Computed values

formula & symmetry & system & method & remark & result \\
\hline
aqueous [Au(C2H8N2)(OH)(H2O)]²⁺ & - & square planar, singlet, ligand bound by 2 amine N; ligand, in any protonation state: ethylenediamine & B3LYP-D4/C-PCM with no outer waters & - & highest ν$_{harm}$ 3756 cm⁻¹ \\
alpha-quartz SiO2 & P3221 & C on Si's site next to a vacancy of O, net spin 1 μB at charge +1 and 0 μB at charge 0, in a metastable form at charge +1 & HISS + one-dimensional multiphonon theory with HSE06 coupling & one charge is never the lowest (negative U); one vibration describes it poorly; from an extrapolated curve; near or past the s-wave limit, so it only shows fast capture; such values missed their lab check badly, and real capture can be far faster & σ$_{p}$ (direct multiphonon, 300 K, q = 0) 2e-14 cm² \\
M-phase (P21/c) Hf$_{0.5}$Zr$_{0.5}$O$_{2}$ (001) film with 6 layers of metal ions and vacuum on both sides & - & interleaved Hf and Zr planes, top and bottom surfaces each with 2 HF adsorbed per 27 Å² cell & r2SCAN+rVV10 & not checked against measurements; sensitive to the arrangement of H; the k-mesh can miss a band edge & E$_{vac}$ − E$_{VBM}$ at the surface with the lower E$_{vac}$ 7.51 eV; electron affinity (EA) on the lower-vacuum-level side 3.13 eV \\
rearranged form of amorphous InGaZnO4 with OH, then modified (added HF: 6.9 per nm²) & - & recoil ejection of GaF2 from the surface, kick along the outward normal to the group GaF2 as a whole, which has 2 Ga-O bonds to the surface and whose Ga lies 1.08 Å below the highest atom, 1.16 nm² cell at 0 K & HSE06 on r2SCAN geometries & not checked against measurements; a learned potential made the glass & rigid separation energy of neutral GaF$_{2}$ from the surface (no atoms relaxed) 7.03 eV \\
reaction Ru(cymene)(chd)* → Ru(cyclo[C(C(CH3)2)CHCHC(CH3)CHCH])(chd)* + H* on Ru(0001) precovered with 5.0 O per nm² & - & 1.59 nm² cell, chd: 1,3-cyclohexadiene, cymene: p-cymene & optB88-vdW//rev-vdW-DF2 & the same calculation in rev-vdW-DF2 missed its lab check on clean surfaces' barriers & E$_{TS}$ − E$_{IS}$, with the adsorbed reactant as initial state 0.81 eV; change in transition-state energy from the clean surface, with both energies relative to the gas 0.54 eV \\
CHCCHCHCHC/NiSi(010) (Ni/Si-terminated, axis convention b < a < c) & - & - & RPBE//rev-vdW-DF2 & the same calculation in rev-vdW-DF2 missed its lab check; the surface itself rearranges & formation energy referenced to gas-phase CH$_{4}$ and H$_{2}$ 7.99 eV \\
4H-carborundum & - & vacancy–Si defect pair (V$_\text{C}$–Si$_\text{C}$), hk configuration on the C sublattice, M = 1 μB (q = +1) and 0 μB (q = 0), metastable geometry in the +1 charge state & HSE06 hybrid DFT & such values missed their lab check & reorganisation energy λ for q = +1, starting at the q = 0 equilibrium geometry 0.55 eV; mean number of phonons emitted (Huang–Rhys factor) on relaxing in charge state +1 from the charge 0 geometry 14; effective phonon energy at charge +1, +1/0 configuration coordinate 34 meV; reorganisation energy λ for q = 0, starting at the q = +1 equilibrium geometry 0.58 eV; mean number of phonons emitted (Huang–Rhys factor) on relaxing in charge state 0 from the charge +1 geometry 14; effective phonon energy at charge 0, +1/0 configuration coordinate 38 meV \\
Cl loss from SiH$_{3}$Cl* to give SiH$_{3}$* and Cl* on the Si-terminated (110) facet of Mo$_{3}$Si already carrying 5.9 I adatoms per nm² & - & slab cell with a surface area of 1.35 nm² & optB88-vdW//rev-vdW-DF2 & the same calculation in rev-vdW-DF2 missed its lab check on clean surfaces' barriers; an adsorbed state may be short-lived & E$_{a}$ of the reverse step, with the products adsorbed apart as the reference 0.21 eV \\
hafnium(IV) oxide (HfO$_{2}$) & Pca2$_{1}$, orthorhombic & Y–F defect pair (Y$_\text{Hf}$–F$_\text{O}$), charge -1, spin 1/2, on the O site with 3 Hf at a mean 2.10 Å, about C1 symmetry, nucleus: O with 3 Hf at 2.05 to 2.17 Å and 1 Y at 2.91 Å, 2.17 Å from the atom with the most spin & HSE06 hybrid DFT & this charge is never the stable one; the electron may be partly the host's own & Fermi contact hyperfine coupling a$_{iso}$ of ¹⁷O -12.8 MHz; ¹⁷O anisotropic HFCC A$_{aniso}$ (A∥ = A$_{iso}$ + 2A_aniso) -5.61 MHz; ¹⁷O quadrupole coupling constant 1.82 MHz; asymmetry parameter of the electric-field-gradient (EFG) tensor 0.42; Voronoi atomic spin population ρ 0.071 electrons; s contribution to the site's PAW-sphere spin magnetisation 0.001 electrons \\
titanium disilicide (TiSi$_{2}$) & Cmcm, orthorhombic & Al diffusing interstitially, cell edges ordered a < c < b & r2SCAN meta-GGA & - & transition-state aluminum magnetic moment 0 Bohr magnetons; transition-state relaxation volume 25.9 Å³; d$_{min}$(Al-Si) at the TS 2.28 Å; d$_{min}$(Al-Ti) at the TS 2.52 Å \\
substitutional Ge at the Co site 3.8 Å below the Co/Si-terminated CoSi$_{2}$(110) surface & - & - & rev-vdW-DF2 & - & z(Ge) − z(top atoms of clean surface) -3.65 Å; Ge displacement from the ideal lattice site 0.14 Å; shortest Ge–Si distance 2.52 Å; Bader charge of the germanium atom -0.66 e; maximum displacement of the host atoms 0.38 Å \\
β-gallium sesquioxide & C2/m, monoclinic & Cl–Be defect pair (Cl$_\text{O}$–Be$_\text{Ga}$), charge +2, on the O site with 3 Ga at 1.84 to 1.94 Å and the Ga site with 4 O at 1.84 to 1.87 Å, atom: Be with 3 O at 1.57 to 1.62 Å and 1 Cl at 2.31 Å, part of the defect & PBEsol ΔSCF on r2SCAN geometries & such values missed their lab check, which had only other elements; the ground state's spin is unsure & Be 1s BE shift referenced to the beryllium-on-gallium defect with charge -1 1.20 eV \\